Simulation summary

Q: What does r2SCAN give for hexagonal ZrInSc2N2 in P6_3/mmc?
A: The E_form is -1.60 eV per atom.

Task: estimate the HSE06 result for rhombohedral magnesium metagermanate in R-3c.
Answer: E_form -2.06 eV per atom
When MgGeO3 (phase not stated) is measured, the formation enthalpy is -1208.3 kJ/mol (298 K).

Q: What does r2SCAN give for monoclinic SnAlF5 in P2_1?
A: The E_form is -3.21 eV per atom.

Q: What does optB86b-vdW give for NaNbBr8 in P-1 (no spin)?
A: The E_form is -0.80 eV per atom.